{"compound": "the (22-49)[1-100] symmetric tilt grain boundary in hcp Ru", "method": "DFT-PBEsol", "remark": "the same calculation in r2SCAN missed its lab check", "specific grain boundary energy [J m⁻²]": 2.360}